Computed values

PBEsol on HSE06 geometries gives the Ca_Al–Cuᵢ center in α-alumina in R3̄c, rhombohedral (charge -1, spin 1/2, about C3 symmetry, nucleus: Al with 3 O at 1.78 Å and 1 Cu at 2.14 Å, with the most spin) (remark: this charge is never the stable one; the isotropic part lacks core polarization) a ²⁷Al Fermi contact coupling A_iso of 856 MHz and a ²⁷Al dipolar hyperfine coupling b (A_∥ = a_iso + 2b) of 24.3 MHz.
HSE06 on r2SCAN geometries gives CdTe (F-43m) with Li replacing 6.25% of the Cd atoms (9.0×10²⁰ cm⁻³) (periodic array of neutral dopants, at the undoped r2SCAN+rVV10 lattice, no spin-orbit coupling) (remark: not checked against measurements) a depth of the Fermi level below the VBM of 0.198 eV and an E_CBM − E_F of 1.853 eV.
ωB97M-V//ωB97X-D3(BJ) gives the protolytic elimination of H₂ from GeH₃OCH₃ + CH₃OH to form GeH₂(OCH₃)₂ in the gas phase a ΔH_rxn at 298 K of -36.8 kJ mol⁻¹, a reaction free energy ΔG at 100 °C and 1 bar of -19.4 kJ mol⁻¹, a reaction free energy ΔG at 200 °C and 1 bar of -14.6 kJ mol⁻¹, a reaction free energy ΔG at 300 °C and 1 bar of -10.0 kJ mol⁻¹ and a reaction free energy ΔG at 400 °C and 1 bar of -5.6 kJ mol⁻¹.
r2SCAN on HSE06 geometries gives the Si_Y–V_O center in cubic yttrium oxide in Ia3̄, cubic (charge +2, spin 1/2, on the Y site with 6 O at a mean 2.28 Å, about C1 symmetry) a net unpaired spin on all oxygen atoms combined of 0.32 electrons, a net unpaired spin on all silicon atoms combined of 0.01 electrons and a net unpaired spin on all yttrium atoms combined of 0.67 electrons.